First-principles data

Rh (space group Fm-3m); LDA; near-Fermi-level density of states (DOS, window half-width ≈ 0.2 eV) 1.250 states/eV per atom; ⟨v$_{F}$⟩ 6.347 10⁵ m/s; polycrystalline shear modulus in the Voigt-Reuss-Hill approximation 184.8 GPa; modulus of elasticity (Hill average) 465.3 GPa; single-crystal elastic constant C11 503.9 GPa; single-crystal elastic constant C12 231.0 GPa; vs measured: shear modulus = 150 GPa (fcc, 293 K), Young's modulus = 378 GPa (fcc, 293 K, dynamic), C11 = 413 GPa (single crystal), C12 = 194 GPa (single crystal)
BaSO$_{3}$ (space group P2$_{1}$/m), at the lattice parameters of PbSO$_{3}$; HSE06@PBE; calculated electronic band gap 5.74 eV